With r2SCAN, we obtain for Ru4SbZr3(01-12) (R-3m) (half a plane of Zr termination above 2 Ru) a work function Φ of 3.01 eV.

Calculations on CoGeY(001) (Pnma) (Y termination above Ge) with r2SCAN yield a work function Φ of 2.16 eV.

With r2SCAN, we obtain for Al2NNiTi3(110) (Fd-3m) (Ti2NiAl2N termination above Al) a work function Φ of 3.95 eV.

Calculations on As2MnMo(001) (Pmn21) (As termination above Mn) with r2SCAN yield a work function Φ of 4.84 eV.